r²SCAN+rVV10 gives C$_{4}$H$_{6}$O$_{3}$S$_{2}$ in P2$_{1}$/c an avg. Bader charge (C) of 0.52 e, an avg. Bader charge (H) of 0.19 e, an avg. Bader charge (O) of -1.21 e and an avg. Bader charge (S) of 0.22 e.